First-principles data

Calculations on MgNi2Cu3 (space group P6/mmm) with r2SCAN yield a free-carrier plasma energy without interband screening of 4.91 eV, a smallest principal Drude plasma energy ħω_p of 4.53 eV, a lowest plasmon frequency of 10.56 eV, a plasmonic quality factor −ε_1/ε_2 at 633 nm of 0.34, a total solar absorptance of an opaque surface of 36 % and a visible light transmission (VLT) through a 10 nm film of 30 %.
With r2SCAN, we obtain for monoclinic Ti4InSn (space group C2/m) an interband imaginary permittivity ε″ at 3 eV of 17 and an interband imaginary permittivity ε″ at 5 eV of 10.
Calculations on monoclinic BaPuO2(TeO3)2 (space group C2/m) with r2SCAN+rVV10 yield a cell volume per atom of 16.7 A^3/atom.
Calculations on Hf4PTe5 (space group C2/m) with r2SCAN+rVV10 yield a theoretical VBM–CBM gap of 0.00 eV.